{"compound": "surface reaction AlH3Br_ads → AlH2Br_ads + H_ads on single-crystal Mo(110)", "method": "rev-vdW-DF2", "remark": "this method missed its lab check; a bond is so stretched that an adsorbate may be little more than its pieces", "forward barrier Ea,fwd, referenced to the adsorbed reactant [eV]": 0.06}
{"compound": "gas-phase dissociative electron attachment e⁻ + OSiMe3 → Si(O)Me2 + CH3⁻", "system": "parent molecule: trimethylsiloxyl radical", "method": "CCSD(T)//ωB97X-D3(BJ)", "remark": "not checked against measurements", "0 K thermochemical limit for the reaction [eV]": 0.95}
{"compound": "gas-phase ligand-exchange reaction IrF6 + AlCl3 → IrClF5 + AlCl2F", "method": "transition-state theory with Eckart tunneling on PW6B95-D3(BJ)//ωB97X-D3(BJ)", "remark": "not checked against measurements; the pair may be trapped as a complex; strong spin-orbit coupling is left out", "log10(k∞/cm³ molecule⁻¹ s⁻¹) at 100 °C": -15.8, "log10(k∞/cm³ molecule⁻¹ s⁻¹) at 200 °C": -15.3, "log10(k∞/cm³ molecule⁻¹ s⁻¹) at 300 °C": -14.9, "log10(k∞/cm³ molecule⁻¹ s⁻¹) at 400 °C": -14.6}
{"compound": "amorphous InZnO_x (In/Zn = 1/5)", "system": "O atom (bonded to 4 Zn; 3.59 Å from the defect) at an O vacancy holding one H (charge +1; as H on metal; the missing O was bonded to 1 In and 3 Zn; nearest metals Zn at 1.9 Å, Zn at 2.0 Å, In at 2.4 Å, Zn at 2.8 Å and Zn at 3.1 Å)", "method": "LAK on r2SCAN geometries", "remark": "such values missed their lab check; a learned potential made the glass", "C_Q (e²qQ/h) of ¹⁷O [MHz]": 2.82}
{"compound": "an isolated pair of neutral Ca and Se atoms", "system": "lowest electronic state found", "method": "scalar-relativistic r2SCAN", "E(HOMO) at a distance of 0.6 Å [eV]": -3.75, "E(HOMO) at a distance of 0.7 Å [eV]": -4.23, "E(HOMO) at a distance of 0.8 Å [eV]": -4.20, "E(HOMO) at a distance of 0.9 Å [eV]": -2.80, "E(HOMO) at a distance of 1 Å [eV]": -1.88, "E(HOMO) at a distance of 1.1 Å [eV]": -3.03}
{"compound": "elementary step cyclo[C(CH3)CH2CH2CH2CH]* → cyclo[C(CH3)CH2CH2CHCH]* + H* on the Ir(211) surface", "method": "harmonic transition-state theory on rev-vdW-DF2", "remark": "this method missed its lab check on barriers", "log10 of the forward rate constant in s⁻¹ at 200 °C": 11.1, "log10 of the forward rate constant in s⁻¹ at 300 °C": 11.5, "log10 of the forward rate constant in s⁻¹ at 400 °C": 11.8, "lg(k_rev/s⁻¹) at 300 °C, site-normalised, unit coverages": 4.8, "reactive sticking coefficient at 300 °C (log10)": 0.0}
{"compound": "gas-phase electron-impact dissociative ionization e + GeH3Br → GeH3⁺ + Br + 2e", "method": "PBE0-D3(BJ)//ωB97X-D3(BJ)", "remark": "not checked against measurements", "0 K thermochemical limit for the reaction [eV]": 11.51}
{"compound": "amorphous multicomponent oxide with In, Ga and Zn cations in a mole ratio of 1:1:2", "system": "O atom (bonded to 1 In and 2 Ga; 3.42 Å from the defect) at an O vacancy (charge +2; the missing O was bonded to 1 In, 1 Ga and 2 Zn; nearest metals Zn at 2.4 Å, In at 2.4 Å, Zn at 2.6 Å, Ga at 2.8 Å and Ga at 3.6 Å)", "method": "DFT-r2SCAN", "remark": "such values missed their lab check; a learned potential made the glass; includes a lasting rearrangement of the glass", "C_Q (e²qQ/h) of ¹⁷O [MHz]": 4.43, "EFG asymmetry parameter η": 0.87}
{"compound": "TaNiP2", "space_group": "Pnma", "system": "r2SCAN structure, axes b < a < c", "method": "LAK", "average Fermi velocity [×10⁵ m/s]": 4.39}
{"compound": "Cu(110) + 16.7 Br/nm² (adsorbed on the bare surface)", "system": "in-plane supercell area: 0.72 nm2", "method": "r2SCAN+rVV10", "remark": "a rebuilt layer, which a real surface needn't reach", "mean Bader charge of lifted surface Cu bonded to 4 Br from the added atoms, before modification [e]": 0.00, "mean Bader charge after the modification, lifted surface Cu bonded to 4 Br of the added atoms [e]": 0.70}
{"compound": "amorphous SiO2 surface with 4.1 OH groups per nm²", "system": "band of the O-H stretch of weakly hydrogen-bonded OH bonded to Si (one mode per cell), slab model with a cell area of 1.5 nm²", "method": "DFT-PBEsol", "remark": "one small patch, and a learned potential made the glass", "average bond length for the stretching mode [Å]": 0.978}
{"compound": "monolayer H-MoTe2 on a polar monolayer of CuInP2S6", "system": "√3×√3 on 1×1 cells, rotated by 30°, the polar layer strained to fit, the polar layer's dipole away from H-MoTe2, which lies on its side without the Cu", "method": "optB86b-vdW", "remark": "not checked against measurements", "valence band offset (H-MoTe2's edge minus the polar layer's) [eV]": 1.257, "valence band edge of H-MoTe2 relative to the vacuum below the polar layer [eV]": -4.704, "conduction band offset (H-MoTe2's edge minus the polar layer's) [eV]": 0.739, "conduction band edge of H-MoTe2 relative to the vacuum below the polar layer [eV]": -3.539}
{"compound": "the reaction CuCl* → Cu* + Cl* on Al-terminated θ-CuAl2(001) precovered with 15.7 Al per nm²", "system": "1.46 nm² cell", "method": "harmonic transition-state theory on rev-vdW-DF2", "remark": "this method missed its lab check on clean surfaces' barriers; the surface itself rearranges; an adsorbed state may be short-lived", "lg(k_rev/s⁻¹) at 300 °C, site-normalised, unit coverages": 8.0}
{"compound": "TiN(111), with a full layer of O in the places of the next N, and H on one O in three", "system": "surface O atom (bonded to 3 Ti; level with the adsorbate-free surface's top heavy atom) beside reacted O2 (turned into HO2 (with H from the slab, on Ti)), coverage 1.08 per nm²", "method": "r2SCAN on r2SCAN+rVV10 geometries", "remark": "an idealized termination; other products may be lower", "atoms-in-molecules (AIM) charge on O in the ground state [e]": -1.23, "Q_Bader of O (final state, incl. core-hole charge) [e]": -0.79}
{"compound": "SiIOCH(CH2N(CH3)2)(CH3)* → SiI* + dmap* on the Ni/Si-terminated NiSi(111) surface", "system": "dmap: 1-dimethylamino-2-propoxide", "method": "optB88-vdW//rev-vdW-DF2", "remark": "not checked against measurements", "reaction energy for separately adsorbed reactants and products [eV]": -0.86}
{"compound": "gas-phase reaction MoH2Cp2 + SiCl(OSiH3)3 → MoH2CpCl + Si(OSiH3)3(cyclo[CHCHCHCHCH])", "system": "second reactant: a molecular model of a chloride; surface modeled: silica", "method": "transition-state theory with Eckart tunneling on r2SCAN-D4//ωB97X-D3(BJ)", "remark": "not checked against measurements", "log10(k∞/cm³ molecule⁻¹ s⁻¹) at 100 °C": -43.7, "log10(k∞/cm³ molecule⁻¹ s⁻¹) at 200 °C": -38.3, "log10(k∞/cm³ molecule⁻¹ s⁻¹) at 300 °C": -34.6, "log10(k∞/cm³ molecule⁻¹ s⁻¹) at 400 °C": -32.0}